Computed values

With r2SCAN on HSE06 geometries, we obtain for a Ga dopant on an Al site next to an Al vacancy defect in AlN (-2 charge state, S = 1/2, symmetry close to Cs) a spin population summed over all Al atoms of 0.00 electrons, a spin population summed over all Ga atoms of 0.00 electrons and a spin population summed over all N atoms of 1.00 electrons.